First-principles data

When the ordered Mg$_{0.2}$Zn$_{0.8}$Zr (101) surface (P4/mmm, #123) (13.0-Å-thick slab) is calculated with GGA-PBEsol, the electron work function is 3.92 eV. When Cu$_{Sn}$ in Sr$_{3}$Sn$_{2}$O$_{7}$ (Cmcm, #63) (substituted fraction x = 1/4) is calculated with GGA-PBEsol (remark: doubtful), the net spin magnetization integrated over the cell is 0.375 Bohr magnetons and the maximum site-projected spin moment is 0.161 Bohr magnetons.